DFT-PBEsol gives InPt2Sb (P-6m2) a resistivity ρ at 300 K of 10.0 μΩ·cm.
DFT-PBEsol predicts that GaPa2Sb3 (P-4m2) has a resistivity ρ at 300 K of 39.2 μΩ·cm.
DFT-r2SCAN predicts that Ag3CaO4 (Pm-3n) has a resistivity ρ at 300 K of 57.8 μΩ·cm.
DFT-r2SCAN predicts that LaYSi2H2 (Amm2) has a resistivity ρ at 300 K of 24.1 μΩ·cm.
DFT-r2SCAN predicts that TiAl2Ge (I4/mmm) has a resistivity ρ at 300 K of 32.7 μΩ·cm.
DFT-r2SCAN gives LiPdZnIn (F-43m) a resistivity ρ at 300 K of 7.0 μΩ·cm.
DFT-PBEsol predicts that CaTc2P2 (I4/mmm) has a resistivity ρ at 300 K of 19.8 μΩ·cm.
DFT-r2SCAN predicts that ReHf2Li (Fm-3m) has a resistivity ρ at 300 K of 21.3 μΩ·cm.
DFT-PBEsol gives RhLa (Pnma) a resistivity ρ at 300 K of 42.0 μΩ·cm.
DFT-r2SCAN predicts that Zr3RbC2O2 (P3m1) has a resistivity ρ at 300 K of 22.4 μΩ·cm.
DFT-PBEsol gives Ga2YSi2 (P-3m1) a resistivity ρ at 300 K of 16.2 μΩ·cm.
DFT-PBEsol gives perovskite PdSrH3 a resistivity ρ at 300 K of 4.9 μΩ·cm.
DFT-PBEsol predicts that IrNiBa2Br (P-6m2) has a resistivity ρ at 300 K of 96.1 μΩ·cm.
DFT-PBEsol gives OsMoTa2 (Fm-3m) a resistivity ρ at 300 K of 7.3 μΩ·cm.
DFT-PBEsol predicts that IrLa2I (R-3m) has a resistivity ρ at 300 K of 61.4 μΩ·cm.
DFT-r2SCAN predicts that PbPdK (P2_1/m) has a resistivity ρ at 300 K of 63.8 μΩ·cm.